[optB86b-vdW] Al₂As₂Ga₂SeSn in No. 5 (remark: doubtful: it includes the strain energy of another functional's geometry): energy relative to the composition-weighted average of Ga₄SnAs₂Se and Al₄SnAs₂Se in their I4̄2m forms = -0.923 meV per atom